DFT results

Q: What does r2SCAN give for B2AsP (P-4m2)?
A: The G_Hill is 154.3 GPa, the isotropic Young's modulus in the Voigt–Reuss–Hill (VRH) scheme is 348.2 GPa, the largest normal-mode wavenumber at the simulation cell's Brillouin-zone center is 780.0 cm⁻¹, the enthalpy of mixing ΔH_mix from the F-43m end members BP and BAs is 15.96 meV atom⁻¹, the Poisson's ratio (Voigt–Reuss–Hill average) is 0.128 and the longitudinal acoustic velocity (polycrystalline average) is 9.293 km s⁻¹.

Task: estimate the PET-MAD-S 1.6 (machine-learned potential) result for Ba5RaAs3I3 (Cm).
Answer: G_Hill 12.67 GPa, isotropic Young's modulus in the Voigt–Reuss–Hill (VRH) scheme 32.55 GPa, largest normal-mode wavenumber at the simulation cell's Brillouin-zone center 140.0 cm⁻¹, enthalpy of mixing ΔH_mix from the R-3m end members Ra2AsI and Ba2AsI -15.53 meV atom⁻¹, Poisson's ratio (Voigt–Reuss–Hill average) 0.284 and longitudinal acoustic velocity (polycrystalline average) 2.926 km s⁻¹